Calculated properties

crystal & symmetry & case & method & calculated smallest direct gap [eV] & energy relative to the unstrained cell [meV/atom] & mean in-plane stress, positive in tension [GPa] \\
\hline
Ba$_2$Bi$_2$O$_5$ & No. 46 & (001) in-plane biaxial strain of -3% & HSE06 & 2.373 & 15.89 & -4.348 \\